DFT results

1. orthorhombic Ac2O3 [#63], temperature: 300: r²SCAN largest principal value of the r2SCAN BTE lattice thermal conductivity tensor at room temperature 3.53 W/m-K, lattice contribution to the thermal conductivity at room temperature (directional average, single isotope per element, r2SCAN + BTE) 2.64 W/m-K, proportion of heat-carrying phonon scattering due to four-phonon interactions in an r2SCAN BTE calculation at room temperature 9.3 %, thermal-conductivity-weighted median phonon mean free path at room temperature from r2SCAN BTE calculations 21.0 nm, phononic thermal conductivity κ_ph parallel to the crystallographic a axis at room temperature from the BTE at the r2SCAN level 3.53 W/m-K, κ_ph(300 K) parallel to b from the Peierls–Boltzmann equation at the r²SCAN level 1.95 W/m-K
2. tetragonal Ni2SmB2C [#139]: isotropic Eliashberg theory in r²SCAN superconducting T_c within the isotropic approximation to Eliashberg theory 0.7 K
3. tetragonal TlZn11 [#141]: r²SCAN magnetic moment 0.00 μB per atom
4. tetragonal AlHSe [#131]: r²SCAN ion-clamped dielectric constant (r²SCAN) 6.43
5. tetragonal Sc4NiN3 [#99], spin-orbit: if heavy: r²SCAN electrical resistivity of a square nanowire 8 nm wide at room temperature (r2SCAN, with any SOC correction) 21.9 μΩ cm
6. monoclinic AlInNa2Ge4 [#9], temperature: 900, bands: hse06, carriers: electrons, doping: 19: AMSET without the carriers' screening of phonons (r²SCAN's bands fitted to HSE06's, with spin-orbit coupling) n-type carrier mobility at 900 K computed with AMSET 43 cm² V⁻¹ s⁻¹, electron mobility μ_e at 900 K along the second-highest-mobility axis (AMSET) 48 cm² V⁻¹ s⁻¹, polar optical phonon (POP) fraction of intrinsic electron scattering at 900 K 93 %, intrinsic electron–polar-phonon scattering rate at 900 K 71.1 per ps, electron mobility at n = 10¹⁹ cm⁻³ and 900 K (AMSET) 38 cm² V⁻¹ s⁻¹, electrical conductivity at an electron concentration of 10¹⁹ cm⁻³ and 900 K (AMSET) 63 S/cm
7. ilmenite-type SnZnO3 [#148]: r²SCAN+rVV10 formation enthalpy -1.79 eV/atom
8. BaTaO3 [Pm-3m], (210) surface: r²SCAN+rVV10 surface energy γ 1.58 J m-2
9. Zr9S2 [P21/c]: r²SCAN bulk modulus B_0 112 GPa
10. triclinic NbK3O4 [#2]: r²SCAN+rVV10 crystallographic density D_x 3.59 g/cm^3, cohesive energy E_c 4.99 eV/atom
11. LaY3Rh3PtSbTe3 [P63mc]: r²SCAN+rVV10 bulk modulus B_0 106 GPa
12. tetragonal GaGe2Si4As [#82], temperature: 300: Boltzmann equation in r²SCAN r2SCAN direction-averaged lattice thermal conductivity κ_L at room temperature 83.2 W/m-K, minimum principal component of κ_ph(300 K) from the BTE at the r²SCAN level 76.87 W/m-K, κ_L,max/κ_L,min at room temperature (r2SCAN, BTE) 1.12, mean relative phonon linewidth at room temperature (BTE, r2SCAN) 0.23 %, relative coherence contribution to the lattice thermal conductivity at room temperature (BTE, r2SCAN) 0.18 %
13. tetragonal Ti2HfO6 [#141], gap: G0W0: the Bethe-Salpeter equation (on r²SCAN's bands, from G0W0's gap) computed optical gap (first bright exciton, based on the G₀W₀ band gap) 3.77 eV
14. rhombohedral Be2W2SiC4 [#166]: HSE06 crystallographic density D_x 10.07 g/cm^3, E_hull (compound itself excluded from the hull) 233 meV/atom
15. Be5Al6O14 [P1]: r²SCAN bulk modulus B_0 154 GPa
16. AgHgAsF6 [P3], no spin: r²SCAN+rVV10 crystallographic density D_x 6.19 g/cm^3, cohesive energy E_c 3.21 eV/atom